| Crystal | Space group | System | Functional | Remark | γ_surf [J/m2] | experimental value |
|---|---|---|---|---|---|---|
| B2MgO6Sr2 | C2/m | (100) slab, 7.9 Å thick layer | RPBE | doubtful: it includes the strain energy of another functional's geometry | 0.85 | - |
| CoFe3 | Cmmm | (010) slab, 4.0 Å thick layer | DFT-PBEsol | doubtful: it includes the strain energy of another functional's geometry | 2.68 | - |
| CrMoCN | P-6m2 | (11-20) surface, 4.2 Å film | DFT-r2SCAN | doubtful | 2.99 | - |
| gallium-I | - | (010) slab, 15.5 Å thick layer | DFT (LDA) | doubtful: it includes the strain energy of another functional's geometry | 1.22 | Ga (Cmce): mean surface energy = 0.77 J/m² (293 K) |
| B20 GeRu | P213 | (001) slab, 7.2 Å thick layer | MACE-MPA-0 (machine-learned potential) | - | 1.64 | - |
| S3SeZn4 | P3m1 | (11-20) slab, 7.7 Å thick layer | PET-OMat-S+D3(BJ) (machine-learned potential) | - | 0.57 | - |
| GaO3Sc | Pnma | (001) slab, 5.0 Å thick layer | DFT (LDA) | doubtful: it includes the strain energy of another functional's geometry | 1.73 | - |
| tin tungstate | I41md | (110) slab, 9.5 Å thick layer | SevenNet-l3i5 (machine-learned potential) | - | 1.32 | - |
| Cu | Fm-3m | (311) surface, 12.8 Å film | PET-MAD-S 1.6 (machine-learned potential) | - | 1.86 | Cu (Fm-3m): mean surface energy = 1.65 J/m² |
| α-titanium(III) oxide | - | (0001) slab, 4.6 Å thick layer | SevenNet-0 (machine-learned potential) | - | 0.98 | - |
| TiVGe2Si2 | C2 | (100) surface, 4.2 Å film | SevenNet-0 (machine-learned potential) | - | 1.11 | - |
| CuZn | R-3m | (11-20) slab, 7.8 Å thick layer | MACE-MPA-0 (machine-learned potential) | - | 1.13 | - |
| B3P2Sb | P3m1 | (11-20) slab, 5.1 Å thick layer | DFT-PBE | - | 1.25 | - |
| ferroelectric orthorhombic zirconia | - | (100) slab, 10.5 Å thick layer | DFT (LDA) | doubtful: it includes the strain energy of another functional's geometry | 1.68 | ZrO2 (amorphous): mean surface energy = 0.7 J/m² (surface enthalpy, derived from calorimetric data) |
| InAlO3 | R3c | (11-20) surface, 10.4 Å film | MACE-MPA-0 (machine-learned potential) | - | 1.24 | - |
| LiRuGa2 | Fm-3m | (110) surface, 6.4 Å film | optB88-vdW | doubtful: it includes the strain energy of another functional's geometry | 1.12 | - |